Formula; Case; Functional; Scandium–oxygen separation along the bond to the leaving group [Å]; Imaginary frequency (absolute value) [cm^-1]
second transition state in the aqueous cleavage of the Sc-O bond of Sc(OH)2(H2O)-OSi(OH)3 (a cluster model of a silicate of Sc) by H2O2 (keeping its O-O bond); "3 further explicit waters, etchant at 1 mol/L, a path on which the metal first binds the new group; at this point: 2 H transfers"; B3LYP-D4/C-PCM; 2.051; 1209